Relaxed structures from a DFT study of a Si vacancy near the interface of Al2O3 on 4H-SiC(0001)

They can include metastable forms and reference structures, such as a clean host or a free molecule. Learned potentials proposed many of the starting structures, and made any amorphous part.

A periodic cell (Al50C75H4O81Si74, charge -3, net moment 1 μB), relaxed in r2SCAN:
284
Lattice="11.0974 0 0 -0.4268 11.0892 0 0.2194 0.2714 24.2736" pbc="T T T"
Si 3.759 9.198 0.018
C 5.581 9.656 0.098
C 8.132 0.805 0.189
C 6.443 6.676 0.211
C 10.299 3.134 0.279
C 7.276 3.754 0.293
C 4.25 4.489 0.255
C 0.413 8.245 0.257
C 11.059 0.15 0.366
C 5.128 1.538 0.361
C 3.428 7.48 0.374
C 8.6 8.911 0.4
C 2.552 10.485 0.405
C 2.176 2.376 0.457
C 1.275 5.297 0.46
C 9.426 6.01 0.492
Si 6.412 0.244 0.799
Si 8.571 2.524 0.834
Si 4.694 6.296 0.822
Si 6.758 8.408 0.837
Si 0.417 1.884 0.939
Si 5.557 3.282 0.881
Si 7.684 5.473 0.92
Si 1.769 7.083 0.884
Si 0.886 9.972 0.862
Si 8.933 10.695 0.941
Si 3.432 1.018 0.971
Si 2.613 4.095 1.062
Si 10.688 4.782 1.105
Si 9.885 7.725 1.063
C 6.332 0.205 2.75
C 0.427 1.838 2.841
C 8.544 2.497 2.779
C 5.565 3.264 2.799
C 7.718 5.454 2.826
C 1.775 7.063 2.83
C 0.821 9.975 2.805
C 8.909 10.625 2.838
C 3.397 1.103 2.861
C 2.617 4.091 2.913
C 10.707 4.773 2.941
C 4.839 6.348 2.88
C 9.855 7.708 2.912
C 6.706 8.313 2.855
Si 1.695 0.59 3.429
Si 9.804 1.281 3.432
Si 6.812 1.974 3.384
Si 6.019 4.983 3.442
Si 8.123 7.174 3.449
Si 2.225 8.851 3.409
Si 7.18 10.087 3.428
Si 4.133 10.811 3.405
Si 3.877 2.797 3.466
Si 0.896 3.544 3.498
Si 8.976 4.224 3.459
Si 3.081 5.853 3.463
Si 0.077 6.521 3.505
C 5.462 7.626 3.55
Si 10.251 9.445 3.461
C 5.221 7.87 5.123
C 1.729 0.552 5.338
C 9.842 1.282 5.341
C 6.855 1.994 5.31
C 6.027 4.953 5.346
C 2.172 8.691 5.33
C 7.273 10.133 5.333
C 4.291 10.881 5.316
C 3.884 2.769 5.363
C 0.898 3.505 5.381
C 8.995 4.224 5.36
C 3.036 5.742 5.364
C 0.051 6.466 5.388
C 8.158 7.179 5.35
C 10.273 9.425 5.357
Si 6.423 0.273 5.93
Si 3.446 1.03 5.936
Si 4.758 6.199 5.929
Si 6.869 8.403 5.927
Si 3.906 9.137 5.865
Si 0.893 9.912 5.948
Si 8.983 10.643 5.947
Si 0.458 1.772 5.958
Si 8.554 2.499 5.951
Si 5.598 3.24 5.951
Si 2.61 4.007 5.965
Si 10.708 4.734 5.972
Si 7.722 5.459 5.967
Si 1.76 6.966 5.966
Si 9.858 7.694 5.964
C 6.435 0.273 7.833
C 3.459 1.022 7.831
C 0.47 1.759 7.849
C 5.606 3.244 7.848
C 4.754 6.208 7.84
C 9.86 7.688 7.85
C 6.861 8.408 7.837
C 3.91 9.134 7.807
C 0.904 9.888 7.842
C 8.997 10.639 7.843
C 8.56 2.499 7.854
C 2.613 3.987 7.86
C 10.712 4.72 7.863
C 7.733 5.463 7.858
C 1.759 6.939 7.864
Si 5.17 1.516 8.45
Si 2.619 10.378 8.443
Si 8.133 0.766 8.466
Si 2.186 2.254 8.461
Si 10.277 2.984 8.46
Si 7.302 3.754 8.497
Si 4.328 4.476 8.467
Si 1.327 5.209 8.485
Si 9.437 5.966 8.481
Si 6.457 6.688 8.491
Si 3.471 7.431 8.472
Si 0.474 8.163 8.476
Si 8.571 8.911 8.469
Si 5.594 9.637 8.483
Si 10.719 11.114 8.459
C 5.175 1.523 10.323
C 10.272 2.963 10.341
C 10.731 11.094 10.349
C 8.126 0.755 10.371
C 2.196 2.25 10.371
C 7.313 3.768 10.425
C 4.33 4.464 10.374
C 1.327 5.181 10.396
C 9.456 5.975 10.355
C 6.466 6.682 10.387
C 3.464 7.426 10.381
C 0.487 8.144 10.374
C 8.575 8.913 10.355
C 5.592 9.634 10.415
C 2.619 10.386 10.355
Si 0.476 1.739 10.924
Si 8.562 2.478 10.921
Si 9.007 10.628 10.95
Si 6.412 0.281 11.007
Si 3.484 1.023 10.951
Si 5.608 3.23 10.983
Si 2.623 3.97 10.966
Si 10.688 4.699 10.975
Si 4.761 6.196 10.98
Si 1.758 6.898 10.983
Si 9.866 7.695 10.987
Si 6.883 8.398 11.049
Si 3.883 9.149 10.998
Si 0.92 9.863 10.969
Si 7.784 5.515 11.073
H 0.501 1.7 12.401
H 4.718 6.165 12.475
O 3.603 1.084 12.616
O 8.463 2.41 12.583
O 2.761 3.957 12.643
O 10.564 4.606 12.557
O 1.859 6.851 12.643
O 9.787 7.854 12.639
O 6.949 8.262 12.649
O 0.936 9.687 12.62
O 9.114 10.696 12.59
O 6.228 0.388 12.651
O 5.574 3.099 12.659
O 8.001 5.675 12.703
O 3.757 9.256 12.657
Al 3.909 2.754 13.613
Al 8.135 7.371 13.617
Al 4.298 10.896 13.592
Al 6.93 2.249 13.716
Al 9.331 4.045 13.688
Al 2.128 8.467 13.659
Al 10.231 9.368 13.723
Al 9.611 0.982 13.82
Al 2.616 5.378 13.923
O 10.334 2.574 14.196
O 10.536 11.06 14.473
O 7.988 0.965 14.624
O 4.981 1.665 14.631
O 7.704 3.702 14.58
O 3.96 4.293 14.72
O 2.973 7.044 14.698
O 8.796 8.795 14.666
O 2.809 10.145 14.682
O 2.086 1.681 14.771
O 0.587 8.712 14.759
O 1.284 4.547 14.903
Al 1.18 11.024 14.863
Al 0.753 2.793 15.055
O 9.739 5.181 15.053
O 5.266 10.329 15.151
O 7.609 6.757 15.284
Al 7.858 5.046 15.772
Al 6.735 11.123 15.833
Al 0.143 5.512 15.886
Al 3.967 9.517 16.109
Al 4.705 1.296 16.34
Al 8.21 8.316 16.292
Al 4.462 4.297 16.413
Al 2.996 7.099 16.461
O 1.08 6.848 16.584
Al 0.513 8.596 16.568
O 0.783 10.597 16.619
O 11.148 2.338 16.657
O 4.677 7.916 16.705
O 6.223 4.211 16.782
O 6.367 1.306 16.875
O 7.526 9.97 16.879
O 2.445 8.787 16.955
O 3.908 2.711 17.058
O 9.863 8.452 17.143
O 3.287 5.459 17.194
O 3.637 10.948 17.195
O 8.798 5.026 17.325
Al 0.388 0.858 17.523
O 0.271 4.707 17.481
Al 9.998 3.551 17.658
O 8.599 2.481 17.796
Al 6.89 2.768 17.796
O 7.329 7.478 17.802
Al 2.05 10.353 18.024
Al 1.811 5.159 18.234
Al 5.502 7.718 18.315
O 1.934 0.97 18.439
Al 8.577 6.369 18.444
O 9.853 11.234 18.521
Al 3.166 2.211 18.596
O 0.778 9.023 18.69
Al 7.325 10.193 18.677
O 5.676 9.509 18.852
Al 10.067 8.878 18.956
O 2.209 3.615 19.088
O 10.459 2.84 19.25
O 7.581 0.722 19.311
O 4.546 1.401 19.322
Al 9.249 1.404 19.333
O 3.805 7.652 19.294
O 9.86 7.122 19.408
O 6.306 3.267 19.468
O 5.637 6.186 19.456
O 1.579 6.301 19.533
Al 2.076 8.002 19.481
Al 4.557 10.756 19.478
O 8.477 9.318 19.661
O 2.933 9.983 19.67
O 8.266 5.331 19.835
Al 0.792 3.212 20.121
Al 6.621 4.894 20.058
Al 5.777 1.933 20.712
Al 4.469 6.815 20.71
Al 9.402 6.231 20.995
O 9.695 1.059 21.112
O 1.254 1.88 21.074
O 5.137 11.212 21.112
O 0.58 4.526 21.199
O 1.956 8.067 21.293
O 10.5 9.611 21.258
O 3.412 5.603 21.544
Al 1.477 6.147 21.472
Al 8.634 9.183 21.483
Al 2.629 9.676 21.479
Al 0.266 0.354 21.589
O 4.281 2.678 21.611
O 8.188 7.399 21.632
O 5.564 7.873 21.666
O 6.47 5.103 21.85
O 10.867 6.891 21.848
O 7.257 2.319 21.87
O 1.696 11.026 21.911
Al 2.749 1.62 22.037
O 7.401 10.348 21.96
O 9.229 4.705 22.146
Al 5.694 9.867 22.296
Al 8.416 0.928 22.404
Al 6.743 6.861 22.515
O 3.944 9.563 22.538
Al 7.659 3.936 22.624
Al 3.845 4.206 22.662
Al 10.954 8.474 22.686
Al 10.873 4.335 22.804
O 10.957 0.561 23.246
O 2.533 2.9 23.252
O 1.269 5.378 23.275
O 9.254 8.994 23.255
H 5.301 1.801 23.54
H 9.69 6.331 23.68

A periodic cell (Al50C75H4O81Si74, charge -4), relaxed in r2SCAN:
284
Lattice="11.0974 0 0 -0.4268 11.0892 0 0.2194 0.2714 24.2736" pbc="T T T"
Si 3.753 9.212 0.009
C 5.574 9.668 0.091
C 8.129 0.811 0.193
C 6.436 6.688 0.22
C 10.297 3.141 0.28
C 7.274 3.762 0.293
C 4.247 4.496 0.254
C 0.409 8.255 0.254
C 11.052 0.159 0.361
C 5.127 1.547 0.361
C 3.422 7.498 0.365
C 8.598 8.917 0.399
C 2.537 10.518 0.356
C 2.17 2.389 0.465
C 1.274 5.308 0.462
C 9.424 6.019 0.488
Si 6.406 0.25 0.807
Si 8.567 2.532 0.84
Si 4.682 6.308 0.85
Si 0.413 1.891 0.944
Si 5.556 3.29 0.889
Si 7.681 5.482 0.927
Si 1.768 7.096 0.888
Si 6.757 8.424 0.855
Si 0.88 9.984 0.854
Si 8.929 10.699 0.946
Si 3.43 1.034 0.972
Si 2.614 4.107 1.068
Si 10.685 4.793 1.108
Si 9.882 7.731 1.072
C 6.329 0.207 2.751
C 0.425 1.842 2.842
C 8.545 2.5 2.78
C 5.573 3.262 2.801
C 7.72 5.455 2.822
C 1.779 7.073 2.831
C 6.729 8.325 2.838
C 0.824 9.981 2.794
C 8.913 10.631 2.838
C 3.397 1.107 2.858
C 2.616 4.092 2.916
C 10.709 4.778 2.942
C 4.833 6.326 2.863
C 9.86 7.706 2.914
Si 1.697 0.594 3.424
Si 9.804 1.284 3.431
Si 6.808 1.973 3.38
Si 6.012 5.012 3.44
Si 3.093 5.861 3.447
Si 8.087 7.184 3.447
Si 2.24 8.865 3.403
Si 7.178 10.08 3.412
Si 4.126 10.801 3.402
Si 3.885 2.803 3.461
Si 0.898 3.549 3.496
Si 8.972 4.233 3.455
Si 0.082 6.532 3.5
Si 10.253 9.443 3.453
C 5.526 7.574 3.582
C 5.233 7.865 5.121
C 1.731 0.556 5.335
C 9.843 1.285 5.341
C 6.856 1.995 5.311
C 6.028 4.954 5.344
C 8.164 7.185 5.348
C 2.175 8.698 5.327
C 7.273 10.129 5.328
C 4.292 10.884 5.316
C 3.886 2.771 5.361
C 0.9 3.51 5.38
C 8.995 4.229 5.359
C 3.047 5.749 5.358
C 0.056 6.47 5.388
C 10.278 9.43 5.354
Si 6.426 0.27 5.921
Si 3.45 1.031 5.93
Si 8.554 2.504 5.945
Si 5.6 3.246 5.944
Si 4.777 6.212 5.928
Si 6.864 8.39 5.926
Si 3.915 9.133 5.863
Si 0.898 9.914 5.942
Si 8.98 10.642 5.938
Si 0.46 1.776 5.952
Si 2.617 4.017 5.955
Si 10.709 4.739 5.966
Si 7.717 5.471 5.958
Si 1.768 6.971 5.956
Si 9.858 7.699 5.956
C 6.437 0.275 7.832
C 3.462 1.025 7.831
C 0.473 1.763 7.847
C 5.609 3.248 7.848
C 4.754 6.211 7.848
C 9.864 7.692 7.85
C 6.865 8.415 7.845
C 3.91 9.141 7.819
C 0.907 9.892 7.841
C 8.999 10.641 7.84
C 8.563 2.502 7.853
C 2.616 3.991 7.857
C 10.715 4.724 7.861
C 7.736 5.468 7.857
C 1.763 6.943 7.862
Si 5.174 1.52 8.444
Si 2.622 10.381 8.442
Si 8.135 0.768 8.46
Si 2.189 2.259 8.454
Si 10.28 2.988 8.454
Si 7.306 3.759 8.49
Si 4.331 4.481 8.463
Si 1.331 5.214 8.478
Si 9.439 5.97 8.476
Si 6.458 6.693 8.486
Si 3.475 7.435 8.47
Si 0.477 8.166 8.471
Si 8.573 8.914 8.466
Si 5.597 9.64 8.482
Si 10.721 11.116 8.452
C 5.179 1.525 10.323
C 10.276 2.966 10.339
C 10.733 11.097 10.347
C 8.129 0.758 10.37
C 2.199 2.255 10.37
C 7.318 3.77 10.423
C 4.334 4.465 10.375
C 1.331 5.185 10.395
C 9.461 5.978 10.355
C 6.47 6.684 10.39
C 3.467 7.429 10.385
C 0.492 8.148 10.375
C 8.58 8.915 10.358
C 5.596 9.638 10.421
C 2.62 10.392 10.36
Si 3.487 1.028 10.949
Si 0.479 1.742 10.919
Si 8.567 2.48 10.916
Si 9.011 10.63 10.945
Si 6.416 0.285 11.005
Si 5.614 3.233 10.976
Si 2.627 3.974 10.961
Si 10.693 4.701 10.972
Si 4.765 6.198 10.977
Si 1.762 6.902 10.981
Si 9.871 7.698 10.984
Si 6.888 8.399 11.049
Si 3.885 9.153 10.995
Si 0.922 9.867 10.967
Si 7.789 5.517 11.07
H 0.505 1.701 12.397
H 4.718 6.165 12.474
O 3.609 1.094 12.617
O 8.469 2.412 12.581
O 2.77 3.96 12.642
O 10.571 4.604 12.555
O 1.859 6.853 12.644
O 9.792 7.852 12.64
O 0.934 9.691 12.623
O 9.117 10.697 12.589
O 6.233 0.399 12.654
O 5.584 3.104 12.657
O 8.009 5.67 12.704
O 6.956 8.26 12.651
O 3.759 9.261 12.658
Al 3.933 2.766 13.6
Al 8.142 7.366 13.615
Al 4.298 10.899 13.588
Al 6.936 2.243 13.709
Al 9.333 4.043 13.68
Al 2.131 8.47 13.656
Al 10.231 9.369 13.719
Al 9.614 0.981 13.818
Al 2.618 5.376 13.919
O 10.336 2.573 14.197
O 10.529 11.056 14.481
O 7.992 0.963 14.624
O 4.985 1.67 14.631
O 7.708 3.698 14.58
O 3.968 4.294 14.72
O 2.975 7.041 14.697
O 8.802 8.788 14.668
O 2.81 10.138 14.681
O 2.078 1.66 14.788
O 0.592 8.725 14.763
O 1.29 4.537 14.902
Al 1.173 11.006 14.869
O 9.744 5.176 15.048
Al 0.755 2.782 15.058
O 5.267 10.329 15.146
O 7.615 6.751 15.284
Al 7.869 5.041 15.772
Al 6.734 11.121 15.83
Al 0.148 5.504 15.883
Al 3.968 9.513 16.105
Al 4.703 1.296 16.337
Al 8.215 8.312 16.294
Al 4.468 4.293 16.415
Al 2.994 7.095 16.459
O 1.075 6.848 16.572
Al 0.509 8.595 16.574
O 0.782 10.588 16.628
O 11.145 2.33 16.66
O 4.679 7.912 16.7
O 6.227 4.203 16.788
O 6.367 1.304 16.871
O 7.525 9.965 16.872
O 2.448 8.781 16.956
O 3.907 2.71 17.062
O 3.287 5.453 17.191
O 9.863 8.453 17.154
O 3.633 10.947 17.184
O 8.813 5.03 17.324
Al 0.394 0.854 17.53
O 0.283 4.698 17.476
Al 10.007 3.548 17.665
O 8.602 2.487 17.805
Al 6.889 2.756 17.809
O 7.329 7.473 17.799
Al 2.057 10.347 18.028
Al 1.819 5.139 18.239
Al 5.501 7.711 18.314
O 1.94 0.963 18.444
Al 8.582 6.371 18.446
O 9.861 11.224 18.528
Al 3.173 2.202 18.605
O 0.785 9.014 18.692
Al 7.323 10.185 18.67
O 5.674 9.505 18.847
Al 10.072 8.884 18.979
O 2.215 3.603 19.097
O 10.477 2.828 19.25
O 7.586 0.717 19.291
O 4.559 1.396 19.315
Al 9.253 1.397 19.336
O 3.807 7.637 19.282
O 9.86 7.123 19.413
O 6.303 3.265 19.475
O 5.639 6.178 19.451
O 1.577 6.287 19.525
Al 2.079 7.983 19.471
Al 4.567 10.754 19.489
O 8.466 9.31 19.659
O 2.945 9.977 19.665
O 8.269 5.327 19.831
Al 0.801 3.2 20.14
Al 6.625 4.893 20.063
Al 5.767 1.938 20.73
Al 4.468 6.806 20.709
Al 9.399 6.229 21.001
O 9.691 1.056 21.107
O 1.262 1.87 21.094
O 5.15 11.219 21.112
O 0.579 4.523 21.202
O 10.487 9.596 21.238
O 1.974 8.043 21.279
O 3.411 5.588 21.536
Al 1.479 6.142 21.48
Al 8.623 9.176 21.485
Al 2.626 9.655 21.471
Al 0.259 0.343 21.584
O 4.272 2.658 21.623
O 8.181 7.394 21.634
O 5.559 7.865 21.66
O 6.472 5.103 21.849
O 10.868 6.893 21.845
O 7.26 2.321 21.869
O 1.667 10.99 21.887
O 7.402 10.353 21.956
Al 2.742 1.579 22.09
O 9.229 4.705 22.142
Al 5.696 9.881 22.308
Al 8.42 0.929 22.415
Al 6.733 6.863 22.53
O 3.946 9.572 22.52
Al 7.658 3.938 22.632
Al 3.839 4.196 22.672
Al 10.939 8.473 22.694
Al 10.872 4.341 22.813
O 10.948 0.563 23.238
O 9.25 9.002 23.248
O 2.519 2.905 23.257
O 1.269 5.386 23.275
H 5.301 1.804 23.541
H 9.688 6.341 23.676

A periodic cell (Al50C75H4O81Si74, charge +2), relaxed in HSE06:
284
Lattice="11.0974 0 0 -0.4268 11.0892 0 0.2194 0.2714 24.2736" pbc="T T T"
C 8.172 0.822 0.126
C 10.331 3.138 0.201
C 7.328 3.783 0.197
C 4.312 4.527 0.244
C 6.495 6.698 0.22
C 0.436 8.282 0.187
C 0.024 0.124 0.288
C 5.181 1.575 0.342
C 8.633 8.937 0.327
C 5.604 9.682 0.275
C 2.545 10.616 0.306
C 2.223 2.428 0.369
C 1.292 5.311 0.362
C 9.472 6.026 0.418
C 3.434 7.57 0.469
Si 6.497 0.32 0.831
Si 0.459 1.89 0.842
Si 8.616 2.55 0.774
Si 4.804 6.267 0.844
Si 3.878 9.336 0.752
Si 5.633 3.326 0.861
Si 7.752 5.477 0.886
Si 1.67 7.076 0.876
Si 6.848 8.402 0.882
Si 0.849 9.969 0.893
Si 8.975 10.71 0.881
Si 3.484 1.18 1.002
Si 2.644 4.139 1.004
Si 10.715 4.784 1.045
Si 9.91 7.743 0.986
C 6.432 0.281 2.737
C 0.482 1.838 2.75
C 8.598 2.528 2.713
C 3.454 1.121 2.833
C 5.615 3.31 2.761
C 7.764 5.477 2.78
C 4.863 6.448 2.849
C 1.802 7.049 2.775
C 9.884 7.733 2.843
C 0.9 9.982 2.774
C 8.966 10.647 2.775
C 2.657 4.113 2.852
C 10.744 4.78 2.876
C 6.7 8.332 2.857
Si 1.739 0.614 3.414
Si 9.856 1.308 3.39
Si 6.893 2.037 3.382
Si 3.925 2.842 3.449
Si 9.028 4.235 3.429
Si 6.092 4.996 3.437
Si 8.193 7.169 3.447
Si 2.171 8.786 3.414
Si 10.285 9.462 3.432
Si 7.255 10.136 3.433
Si 4.273 10.924 3.385
Si 0.932 3.551 3.454
Si 3.099 5.846 3.463
Si 0.082 6.512 3.472
C 5.524 7.639 3.532
C 5.282 7.872 5.028
C 1.771 0.572 5.293
C 9.887 1.307 5.284
C 6.901 2.027 5.273
C 3.925 2.786 5.317
C 0.933 3.518 5.323
C 9.033 4.246 5.31
C 6.062 4.98 5.301
C 3.064 5.751 5.324
C 0.089 6.481 5.332
C 8.205 7.198 5.308
C 2.226 8.699 5.276
C 10.323 9.445 5.305
C 7.329 10.167 5.297
C 4.342 10.889 5.259
Si 3.944 9.162 5.849
Si 6.478 0.306 5.912
Si 3.481 1.051 5.915
Si 0.494 1.795 5.935
Si 8.601 2.524 5.93
Si 5.637 3.26 5.935
Si 2.636 4.013 5.946
Si 10.745 4.746 5.946
Si 7.766 5.478 5.948
Si 4.779 6.206 5.904
Si 9.905 7.715 5.94
Si 6.928 8.441 5.895
Si 0.931 9.939 5.928
Si 9.038 10.676 5.925
Si 1.788 6.969 5.951
C 3.941 9.152 7.746
C 6.465 0.298 7.784
C 3.493 1.042 7.786
C 0.504 1.78 7.808
C 8.595 2.521 7.809
C 5.639 3.269 7.806
C 2.641 4.006 7.817
C 10.743 4.739 7.818
C 7.766 5.484 7.81
C 4.782 6.234 7.781
C 1.785 6.957 7.819
C 9.892 7.708 7.8
C 6.887 8.43 7.77
C 0.939 9.907 7.796
C 9.032 10.664 7.796
Si 8.163 0.792 8.436
Si 5.2 1.54 8.422
Si 2.217 2.274 8.441
Si 10.307 3.003 8.435
Si 4.354 4.498 8.432
Si 9.468 5.987 8.45
Si 6.487 6.709 8.445
Si 3.495 7.449 8.437
Si 0.499 8.183 8.447
Si 8.601 8.933 8.424
Si 5.625 9.661 8.438
Si 2.647 10.406 8.418
Si -0.347 11.137 8.43
Si 7.339 3.775 8.465
Si 1.352 5.225 8.461
C 8.137 0.78 10.325
C 5.197 1.55 10.285
C 2.222 2.276 10.342
C 10.292 2.982 10.305
C 4.353 4.492 10.321
C 9.478 5.998 10.312
C 6.484 6.705 10.316
C 3.478 7.445 10.325
C 0.5 8.164 10.326
C 8.587 8.935 10.292
C 5.606 9.654 10.335
C 2.639 10.416 10.319
C 10.752 11.115 10.305
C 7.345 3.795 10.371
C 1.344 5.202 10.358
Si 3.51 1.058 10.942
Si 0.496 1.76 10.894
Si 8.579 2.498 10.899
Si 5.643 3.263 10.917
Si 2.648 4.001 10.936
Si 10.701 4.718 10.945
Si 4.785 6.224 10.931
Si 1.771 6.923 10.947
Si 9.873 7.722 10.945
Si 3.902 9.165 10.939
Si 0.934 9.879 10.936
Si 9.018 10.651 10.891
Si 6.421 0.291 10.97
Si 7.8 5.547 11.026
Si 6.89 8.421 10.978
H 0.52 1.718 12.369
H 4.757 6.204 12.419
O 10.564 4.621 12.523
O 9.092 10.718 12.524
O 6.191 0.343 12.599
O 3.642 1.14 12.618
O 8.468 2.421 12.56
O 5.627 3.169 12.585
O 2.802 4 12.612
O 7.979 5.728 12.645
O 1.841 6.877 12.599
O 9.75 7.895 12.591
O 6.915 8.295 12.572
O 3.783 9.26 12.585
O 0.922 9.685 12.573
Al 4.046 2.875 13.543
Al 8.099 7.408 13.534
Al 4.252 10.821 13.468
Al 2.009 8.45 13.647
Al 6.908 2.317 13.741
Al 9.381 4.018 13.672
Al 10.143 9.412 13.664
Al 9.568 1 13.761
Al 2.555 5.351 13.945
O 10.342 2.556 14.175
O 10.465 11.067 14.424
O 7.956 0.991 14.596
O 5.136 1.906 14.635
O 7.739 3.73 14.568
O 8.683 8.88 14.595
O 2.719 10.079 14.594
O 3.926 4.326 14.726
O 2.857 7.016 14.709
O 0.466 8.743 14.721
O 2.027 1.576 14.92
Al 1.079 10.96 14.876
O 1.266 4.468 14.961
O 9.76 5.158 15.05
Al 0.723 2.712 15.1
O 7.642 6.785 15.226
O 5.112 10.476 15.158
Al 7.962 5.096 15.693
Al 6.675 11.157 15.776
Al 0.131 5.416 15.961
Al 3.787 9.56 16.06
Al 4.721 1.275 16.24
Al 8.144 8.35 16.197
Al 4.415 4.295 16.414
Al 2.807 7.094 16.466
Al 0.345 8.564 16.52
O 0.927 6.838 16.577
O 0.587 10.57 16.632
O 10.999 2.301 16.699
O 6.192 4.311 16.756
O 4.5 7.973 16.796
O 2.257 8.796 16.817
O 6.383 1.33 16.91
O 7.343 9.977 16.888
O 4.005 2.67 17.134
O 9.7 8.462 17.123
O 3.472 11.016 17.105
O 3.229 5.462 17.236
O 8.842 4.986 17.316
Al 0.26 0.823 17.579
O 0.319 4.652 17.622
Al 6.85 2.909 17.684
O 7.267 7.405 17.691
Al 10.033 3.497 17.768
Al 1.907 10.255 17.919
O 8.525 2.55 18.094
Al 5.613 7.775 18.15
Al 8.575 6.394 18.343
Al 1.864 5.093 18.378
O 1.849 0.897 18.477
Al 3.224 2.009 18.575
O 9.648 11.177 18.565
O 0.528 9.073 18.72
Al 7.088 10.311 18.66
Al 9.827 9.04 18.934
O 5.538 9.444 18.899
O 2.331 3.471 19.176
O 10.594 2.628 19.313
O 2.823 9.563 19.32
Al 9.162 1.42 19.431
O 6.13 3.431 19.35
O 9.76 7.199 19.365
O 5.251 6.494 19.51
O 7.328 0.793 19.58
O 4.533 1.113 19.558
O 1.744 6.404 19.598
O 8.133 9.293 19.596
Al 4.28 10.41 19.657
O 8.04 5.503 19.774
Al 6.384 5.1 19.937
Al 1.608 8.335 19.946
Al 0.973 2.886 20.18
Al 5.954 2.01 20.437
Al 9.396 6.334 20.897
Al 4.284 6.867 21.008
O 10.073 9.602 21.028
O 1.513 1.439 21.13
O 9.642 1.04 21.201
O 0.711 4.287 21.199
O 2.81 7.797 21.27
Al 1.591 5.94 21.42
Al 8.384 9.175 21.401
O 4.369 10.164 21.431
O 1.214 9.573 21.507
Al 10.829 11.228 21.471
O 4.501 2.561 21.646
O 3.472 5.385 21.588
O -0.019 7.024 21.625
O 8.168 7.388 21.665
O 7.264 2.336 21.778
O 6.396 5.1 21.794
O 5.535 7.795 21.906
O 9.267 4.776 22.007
O 7.13 10.326 21.999
Al 3.022 1.553 22.123
Al 2.838 9.452 22.146
Al 8.274 0.898 22.369
Al 7.69 3.963 22.485
Al 6.797 6.755 22.546
Al 10.969 8.678 22.496
Al 4.067 4.094 22.642
Al 5.614 9.532 22.556
Al 10.869 4.314 22.722
O 2.744 11.111 23.1
O 2.673 2.922 23.2
O 1.214 5.407 23.225
O 9.202 9.056 23.191
O -0.212 11.265 23.167
H 5.387 1.833 23.522
O 3.731 8.662 23.493
H 9.735 6.348 23.604
